DFT results

otherwise uncovered germanium (001) surface with 2×1 periodicity, reaction C(CH3)3* → H* + CH2C(CH3)2(g) (β-hydride elimination; the group's β H atom goes to a surface Ge atom that is two bonds from its site) at the two atoms of one dimer (Ge-C(CH3)3 and Ge-H), A = 2.56 nm² per surface cell by HSE06-D3(BJ)//r²SCAN+rVV10 (remark: not checked against measurements) → reaction energy with products at infinite separation 2.01 eV, reaction energy with products still adsorbed 0.93 eV, desorption energy of the gaseous product 1.07 eV
methylated amorphous SiO2 (a model of SiOCH), with 2.8 Si-CH3 and 1.4 OH per nm², reaction O-[C3H9Si]* + Ru(EtCp)2 → O-Ru(EtCp)* + [C3H9Si]EtCp (Ru(EtCp)2 = bis(ethylcyclopentadienyl)ruthenium) at a full inhibitor layer of (dimethylamino)trimethylsilane (bound by SiMe3(NMe2) + H* → SiC3H9* + C2H7N; 0.7 per nm²), 1.45 nm² cell by optB88-vdW//r²SCAN+rVV10 (remark: not checked against measurements; one patch of a glass that a learned potential made; the slab may have a lower form) → energy of the adsorbed products relative to the separated reactants 2.01 eV, reaction energy including product desorption, relative to the separated reactants 3.31 eV
H₂(ads) → 2 H(ads) on Mo(321) with 10.8 preadsorbed F atoms per nm², in-plane cell area 1.11 nm² by r²SCAN+rVV10//rev-vdW-DF2 (remark: not checked against measurements) → energy of reaction with all species adsorbed separately -0.61 eV
conversion of the ring species cyclo[CH(CH₂CH₃)CH₂CH₂CH₂CH₂CH₂]* to cyclo[C(CH₂CH₃)CH₂CH₂CH₂CH₂CH₂]* with release of H* onto Ru(101̄5) by optB88-vdW//rev-vdW-DF2 (remark: not checked against measurements) → energy of reaction with all species adsorbed separately -0.15 eV
the reaction CH2OH* → CHOH* + H* on Si-terminated MnP-type RhSi(011) (axes b < a < c) by r²SCAN+rVV10//rev-vdW-DF2 (remark: not checked against measurements) → energy of reaction with all species adsorbed separately 0.36 eV
ZnCl* + H* → Zn* + HCl* on the Ir(111) surface by optB88-vdW//rev-vdW-DF2 (remark: this method puts whole depositions too far uphill) → energy of reaction with all species adsorbed separately 1.39 eV
conversion of the ring species cyclo[C(CH)CHCHCHCH]* to cyclo[C(C)CHCHCHCH]* with release of H* onto Rh(111) by optB88-vdW//rev-vdW-DF2 (remark: not checked against measurements) → energy of reaction with all species adsorbed separately 0.06 eV
clean Cu(111) surface, reaction HfCp(NMe2)3 → Hf(C5H5)(NMe2)2* + NMe2* (HfCp(NMe2)3 = (cyclopentadienyl)tris(dimethylamido)hafnium) at a full inhibitor layer of ethanol (bound by EtOH → C2H5O* + ½ H2; 4.7 per nm²), less one molecule per cell,, A = 1.48 nm² per cell by rev-vdW-DF2//r²SCAN+rVV10 (remark: not checked against measurements; a product has no bond to the surface, and might desorb; includes a rearrangement of the surface; the inhibitors move aside, over an unknown barrier) → energy of the adsorbed products relative to the separated reactants -0.75 eV
pristine (100) surface of TiN, reaction Mo(PhEt)2 → Mo(PhEt)* + PhEt* (Mo(PhEt)2 = bis(ethylbenzene)molybdenum) at a full inhibitor layer of ethanol (bound by EtOH → C2H5O* + ½ H2; 6.7 per nm²), less one molecule per cell,, A = 1.78 nm² per cell by rev-vdW-DF2//r²SCAN+rVV10 (remark: not checked against measurements) → energy of the adsorbed products relative to the separated reactants -0.24 eV